Simulation summary

Task: estimate the r²SCAN result for trigonal Hg3Mg2Se8Zn3 (P3m1, no. 156).
Answer: electron effective mass 0.07 mₑ

Q: What does r²SCAN give for tetragonal CaF4Hg (P4/mmm, no. 123) ((1,1) superlattice)?
A: The electron effective mass is 0.52 mₑ.